Simulation summary

With r²SCAN on r²SCAN+rVV10 geometries, we obtain for a surface Zn atom (bonded to 3 O; 1.5 Å below the adsorbate-free surface's top heavy atom) beside intact adsorbed Si2H6 on (0001) face of wurtzite-structure ZnO after hydroxylation, carrying 5.6 OH bridges per nm² (surface coverage 0.92 nm⁻²) (remark: the slab has an unscreened polarization field; at best metastable, as a reacted form is lower; a bond of the surface opens) an atoms-in-molecules (AIM) charge on Zn in the ground state of 1.22 e and a net Bader charge of the core-ionized zinc atom, core-hole charge included of 1.80 e.
With DFT (r2SCAN), we obtain for the Al$_{\mathrm{Zn}}$–v$_{\mathrm{S}}$ complex in zinc-blende SZn in F$\bar{4}$3m, no. 216 (charge state -1) a Q_Zn (Bader, single atom at r = 1.8 Å from the defect centre) of 0.29 e, a 2-atom average of the Zn net atomic charge (Bader) at 2.6 Å from the defect center of 0.53 e, a Q_S (Bader, single atom at r = 2.8 Å from the defect centre) of -1.13 e, a 2-atom average of the S net atomic charge (Bader) at 3.0 Å from the defect center of -1.16 e, a 4-atom average of the S net atomic charge (Bader) at 3.7 Å from the defect center of -0.94 e and a 2-atom average of the Zn net atomic charge (Bader) at 3.9 Å from the defect center of 0.93 e.